[r2SCAN] near-interfacial V_In in an amorphous HfO2/In2O3 bilayer, both layers amorphous, 3.0 Å into the amorphous In2O3 from interface 1 (remark: one site in one model; a metastable level in HSE06; the glass itself may hold the carrier; includes a wider rearrangement of the stack; a broken-symmetry spin state; the same calculation in HSE06 missed its lab check): (+3/+2) charge transition level above the VBM of amorphous In2O3 = 0.01 eV, (+2/+1) charge transition level above the VBM of amorphous In2O3 = 0.23 eV